Calculated properties

O dangling bond (backed by one Si) with added H near the interface of amorphous SiO2 on monolayer MoS2, 0.7 Å into the a-SiO2 from interface 2 by r2SCAN+rVV10 (remark: one site in one model; includes a wider rearrangement of the stack; a lower structure may be missing; the same calculation in HSE06 missed its lab check) → binding energy (positive if bound) relative to interstitial H 5.1 Å into the amorphous SiO2 (Fermi level at mid-gap of monolayer MoS2) 3.26 eV, binding energy (positive if bound) relative to interstitial H 5.1 Å into the amorphous SiO2 (Fermi level at the CBM of monolayer MoS2) 2.99 eV